r²SCAN gives a Hg substitutional on In (next to 1 As and 3 P) in AsGaIn₂P₂ (Cm) (1 in 12) an energy of substitution of 1.66 eV.
PET-OMat-S (machine-learned potential) gives the (100) surface of InNi₂Te (Pbcm) (7.9 Å film) a surface energy σ of 1.09 J/m^2.
PBEsol predicts that Ag₂AuBa₄ (C2/m) has an average DOS within approximately ±0.2 eV of the Fermi level of 0.715 states/eV per atom, a modulus of rigidity (Hill average) of 10.20 GPa, a Hill-averaged Young's modulus of 26.16 GPa, an isotropic Poisson ratio (VRH) of 0.282, a polycrystalline longitudinal sound velocity of 2.398 km s⁻¹ and a shear sound speed (polycrystalline) of 1.321 km s⁻¹.
r²SCAN gives Al₈Pt₃Ru₅ (Pm-3m) a refractive index at 193 nm of 2.374 and an extinction coefficient at 193 nm of 1.431.
HSE06 gives the (11-20) surface of ordered ZnS₀.₄Se₀.₂Te₀.₄ (R3m) (6.0 Å film) a CBM depth below vacuum of 3.16 eV.
PBEsol gives Cd₅HgTe₆ (P31m) a hole effective mass mh* harmonically averaged over directions of 0.120 m0 and a mixing enthalpy with respect to P63mc HgTe and P63mc CdTe of 2.098 meV per atom.
r²SCAN+SOC gives AgAl₃Ge₂La₃ (P-62m) an average DOS within approximately ±0.2 eV of the Fermi level of 0.458 states/eV per atom.
PBEsol gives Ga₂InSn (P4/nmm) (remark: doubtful) an average DOS within approximately ±0.4 eV of the Fermi level of 0.512 states/eV per atom.
PBEsol predicts that the (010) surface of PtRhW (Imm2) (9.7 Å film) has a vacuum work function of 4.97 eV.
r²SCAN predicts that the (010) surface of ordered Cd₀.₆Hg₀.₄S₀.₄Te₀.₆ (Cm) (4.4 Å film) has an average distance from each atom to its closest neighbor of 2.601 Å, a slab thickness d between the centres of the outermost atoms of 3.312 Å and a shortest nearest-neighbor distance of 2.467 Å.
mBEEF predicts that the (100) surface of GaMgRu (Amm2) (14.7 Å film) (remark: doubtful: it includes the strain energy of another functional's geometry) has a surface energy σ of 1.36 J/m^2.
PBEsol predicts that a Ru substitutional on In in hexagonal GaInO₃ (1 in 6) has a net spin magnetic moment per cell of 1.062 μB and a highest spin moment of any atom of 0.746 μB.